Simulation summary

initially bare GaAs(110), after adsorbing 1.5 Br per nm², 1.35 nm² cell
functional: r2SCAN+rVV10
⟨q_Bader⟩ before modification, surface Ga sites taking up 1 added Br: 0.68 e
mean QTAIM (Bader) atomic charge of surface Ga in the modified surface, 1 added Br attached: 0.91 e
dbb(Ga–As), mean over intact back bonds, before modification, surface Ga bonded to 1 added Br: 2.416 angstrom
dbb(Ga–As), mean over intact back bonds, after modification, surface Ga bonded to 1 added Br: 2.478 angstrom

amorphous 10:1:1 indium-gallium-zinc oxide, O atom (neighbours In at 2.01 Å (which has 5 O), In at 2.08 Å (6 O); 3.85 Å from the defect) at an O vacancy (charge +2; the missing O was bonded to 2 In and 1 Ga; nearest metals Ga at 1.3 Å, In at 2.4 Å, In at 2.5 Å, Zn at 2.9 Å and In at 3.3 Å), broadening = 1 eV, energy calibrated to expt. ZnO peak
functional: r2SCAN with half a core hole
remark: not checked against measurements; a learned potential made the glass; includes a lasting rearrangement of the glass
cross section at the 1st of 4 maxima in the O K-edge NEXAFS spectrum: 1.14 Mb
O K-edge absorption cross section at the 2nd of 4 peaks: 0.84 Mb
absolute height of the 3rd of 4 oxygen K-edge absorption peaks: 0.44 Mb
oxygen K-edge X-ray absorption cross section at peak 4 of 4: 0.61 Mb

SiO2/Si(001) stack, O atom (bonded to 2 Si at 1.62 Å with an angle of 131°; 3.7 Å from the defect's centre; 2.9 Å into the amorphous SiO2 from the interface) at a Si dangling bond (backed by three Si, a model of the Pb1 centre) with added F (charge 0; at the interface) in a stack
functional: HSE06
remark: one small model of the interface
O IAO charge (ground state): -0.92 e

boundary diffusion of S in fcc Cu along the Σ11 (332)[1-10] symmetric tilt boundary
functional: r2SCAN
remark: this method missed its lab check
activation enthalpy of diffusion in the [1-10] direction, including any defect formation enthalpy: 0.63 eV
activation enthalpy of diffusion in the [11-3] direction, including any defect formation enthalpy: 1.30 eV
activation energy difference relative to bulk diffusion, along the easiest direction: -0.84 eV
activation energy in the easiest direction minus the bulk value, plus the segregation energy: -1.52 eV

one substitutional hafnium atom on the titanium sublattice 2.8 Å beneath the Si/Ti-terminated (131) facet of TiSi2 in the C54 structure, indexed with a < b < c
functional: rev-vdW-DF2
remark: this method missed its lab check on pure metals
substitution energy E_sub (Hf on the Ti site, elemental solid reference states): 0.29 eV
segregation energy ΔE_seg referenced to a like site 4.6 Å beneath the surface (negative values favour this site): -0.04 eV

dissociation of adsorbed CH3OH to adsorbed CH3O and H on Rh(211) with 1.7 preadsorbed acetylacetonate ligands per nm², 1.78 nm² cell, acac: acetylacetonate
functional: RPBE//rev-vdW-DF2
remark: the barrier may be too high, as the path starts above the reactants' lowest state
transition-state energy relative to the adsorbed reactant: 1.09 eV
Ea,rev (from separately adsorbed products): 1.24 eV

hydroxylated α-Al2O3(0001) surface with 15.3 bridging OH groups per nm², C atom (bonded to 3 H and O; one of 4 alike) of intact adsorbed Zr(OMe)4, surface coverage 0.73 nm⁻²
functional: r2SCAN ΔSCF on r2SCAN+rVV10 geometries
remark: its lab check passed, but had no case like this
C 1s BE (vs. E_vac of the adsorbate-free surface, one-point calibration to experiment): 290.13 eV

amorphous Ga-Zn oxide (Ga:Zn = 5:1), Ga atom (bonded to 5 O; 3.92 Å from the defect) at interstitial H (charge -1; as H on metal; nearest metals Ga at 1.5 Å, Ga at 2.5 Å, Ga at 2.8 Å, Ga at 2.9 Å and Ga at 2.9 Å)
functional: r2SCAN
remark: not checked against measurements; a learned potential made the glass; usually not the lowest form at this charge; includes a lasting rearrangement of the glass; without the cell's charged background, about 0.2 eV higher per unit of positive charge; with the core hole its sign may differ
initial-state Ga 1s core-level binding energy shift relative to the Ga average in the defect-free film: -0.40 eV
initial-state contribution to the Ga 1s binding energy shift, referenced to the same atom with no defect present: -0.36 eV

HfZrO4 in Pc, interstitial N, net spin 1 μB at charge -2 and 0 μB at charge -3
functional: DD-r2SCAN
remark: one charge is never the lowest (negative U); the same atoms are lower as another defect; such values missed their lab check
lattice relaxation energy in charge state -2, starting from the relaxed structure of charge state -3: 1.52 eV
HR factor, q = -2, starting at the q = -3 geometry: 46
effective vibrational quantum ħΩ at charge -2 along the generalized coordinate Q between charge states -2 and -3: 29 meV
lattice relaxation energy in charge state -3, starting from the relaxed structure of charge state -2: 1.70 eV
HR factor, q = -3, starting at the q = -2 geometry: 47
effective vibrational quantum ħΩ at charge -3 along the generalized coordinate Q between charge states -2 and -3: 32 meV

amorphous 2:1:3 indium-gallium-zinc oxide, O atom (neighbours Ga at 1.85 Å (which has 4 O), Zn at 2.08 Å (4 O), Zn at 2.15 Å (4 O), In at 2.17 Å (6 O); 2.29 Å from the defect) at an O vacancy holding one H (charge +1; as H on metal; the missing O was bonded to 1 Ga and 2 Zn; nearest metals Ga at 1.8 Å, Zn at 1.9 Å, Zn at 2.1 Å, Zn at 2.9 Å and Ga at 3.3 Å)
functional: r2SCAN
remark: such values missed their lab check; a learned potential made the glass; the sign means little, as η is near 1
NQCC C_Q for ¹⁷O: 2.97 MHz
EFG asymmetry parameter η: 0.94

4H-silicon carbide in P63mc, complex formed by a carbon vacancy and an interstitial hydrogen atom, k configuration on the C sublattice, M(q = 0) = 1 μ_B, M(q = -1) = 0 μ_B
functional: HSE06
mass-weighted lattice relaxation ΔQ between the 0 and -1 charge states: 1.21 amu^½ Å
maximum ionic displacement between the 0 and -1 charge states: 0.13 angstrom

added V atom in a-Ni55W45, relaxed from the largest voids, site-averaged
functional: r2SCAN
remark: not checked against measurements; a learned potential made the glass
solution energy relative to bulk V: -0.24 eV
saddle-point energy of the lowest-barrier hop relative to bulk V: 2.20 eV